Computed values

DD-r2SCANH with spin-orbit coupling run on inverse spinel Zn2SnO4 [Imma] finished: excess of the least direct gap over the band gap by DD-r2SCANH = 0.00 eV
DD-r2SCANH with spin-orbit coupling run on PdSe₆I₂ [P1̄, no. 2] finished: excess of the least direct gap over the band gap by DD-r2SCANH = 0.00 eV
DD-r2SCANH with spin-orbit coupling run on Sr₂(O₂)F₂ [C2/m, no. 12] finished: excess of the least direct gap over the band gap by DD-r2SCANH = 0.37 eV
DD-r2SCANH with spin-orbit coupling run on Cu₄P₃Se₄ [P1̄, no. 2] finished: excess of the least direct gap over the band gap by DD-r2SCANH = 0.22 eV
DD-r2SCANH with spin-orbit coupling run on PbIn2O5 [Cmcm] finished: excess of the least direct gap over the band gap by DD-r2SCANH = 0.17 eV
DD-r2SCANH with spin-orbit coupling run on Ag₂B₂Se₃S [C2, no. 5] finished: excess of the least direct gap over the band gap by DD-r2SCANH = 0.02 eV
DD-r2SCANH with spin-orbit coupling run on Y3In5O12 [Ia-3d] finished: excess of the least direct gap over the band gap by DD-r2SCANH = 0.00 eV
DD-r2SCANH with spin-orbit coupling run on Ba₂InSbS₅ [Pnma, no. 62] finished: excess of the least direct gap over the band gap by DD-r2SCANH = 0.00 eV
DD-r2SCANH with spin-orbit coupling run on Tl₂LaBr₅ [Pnma, no. 62] finished: excess of the least direct gap over the band gap by DD-r2SCANH = 0.00 eV
DD-r2SCANH with spin-orbit coupling run on MgZn3O4 [Cm] finished: excess of the least direct gap over the band gap by DD-r2SCANH = 0.00 eV
DD-r2SCANH with spin-orbit coupling run on Pb₂TeO₅ [C2/c, no. 15] finished: excess of the least direct gap over the band gap by DD-r2SCANH = 0.27 eV
DD-r2SCANH with spin-orbit coupling run on Ag₂MgSiSe₄ [I4̄, no. 82] finished: excess of the least direct gap over the band gap by DD-r2SCANH = 0.05 eV
DD-r2SCANH with spin-orbit coupling run on wurtzite zinc sulfide finished: excess of the least direct gap over the band gap by DD-r2SCANH = 0.00 eV
DD-r2SCANH with spin-orbit coupling run on MgAl₂SnN₄ [I4̄2m, no. 121] finished: excess of the least direct gap over the band gap by DD-r2SCANH = 0.00 eV
DD-r2SCANH with spin-orbit coupling run on zinc-blende GeSi [F4̄3m, no. 216] finished: excess of the least direct gap over the band gap by DD-r2SCANH = 1.53 eV
DD-r2SCANH with spin-orbit coupling run on Hg₂CdZnS₄ [I4̄2m, no. 121] finished: excess of the least direct gap over the band gap by DD-r2SCANH = 0.00 eV
DD-r2SCANH with spin-orbit coupling run on TlPt2S3 [P-3m1] finished: excess of the least direct gap over the band gap by DD-r2SCANH = 0.02 eV
DD-r2SCANH with spin-orbit coupling run on LaGaO3 [Pm-3m] finished: excess of the least direct gap over the band gap by DD-r2SCANH = 0.22 eV
DD-r2SCANH with spin-orbit coupling run on actinium oxyfluoride [F4̄3m, no. 216] finished: excess of the least direct gap over the band gap by DD-r2SCANH = 0.75 eV
DD-r2SCANH with spin-orbit coupling run on Cu₂MgSiTe₃S [Cm, no. 8] finished: excess of the least direct gap over the band gap by DD-r2SCANH = 0.05 eV
DD-r2SCANH with spin-orbit coupling run on RbZnScTe₃ [Cmcm, no. 63] finished: excess of the least direct gap over the band gap by DD-r2SCANH = 0.00 eV